Computed values

## Al₂Si₂O₇ in Pnma, No. 62
r2SCAN results
r2SCAN high-frequency relative permittivity: 2.27

## MoSn₁₅Ge₃₁Si₁₆As in P1, No. 1
r2SCAN results
volume: 24.5 Å^3/atom